{"formula": "an O vacancy near the interface of amorphous SiO2 on monolayer MoS2", "case": "4.5 Å into the amorphous SiO2 from interface 1, total charge 0, reaction: Si-Si + a free H atom → Si• + H-Si, or a bridge of H", "xc": "HSE06+D3(BJ)", "remark": "one path at one site in one model; may include a change elsewhere in the stack; the start is hardly a minimum; not checked against measurements", "initial-state energy relative to the neutral site and a free H atom [eV]": 0.04}